Simulation summary

crystal & space group & functional & result \\
\hline
B6P3AsSb2 & P3m1, No. 156 & MACE-MPA-0 (machine-learned potential) & bulk modulus B 146 GPa \\
WReS3Se & P3m1, No. 156 & rVV10 & electronic density of states near the Fermi level (within about 0.4 eV) 0.495 states/eV per atom; spin polarization near E_F 14.98 %; G_Hill 23.86 GPa; Hill-averaged Young's modulus 61.61 GPa; elastic constant C11 120.1 GPa; elastic constant C12 60.79 GPa \\
ZnFeMnW & F-43m, No. 216 & OFR2 & electronic density of states near the Fermi level (within about 0.2 eV) 0.849 states/eV per atom; ⟨v_F⟩ 1.799 10⁵ m/s; spin polarization near E_F -81.27 %; max. atomic spin moment m_s 0.795 Bohr magnetons \\
Cu3Mg2SbO6 & R-3c, No. 167 & N12-SX & calculated min. direct gap 2.526 eV \\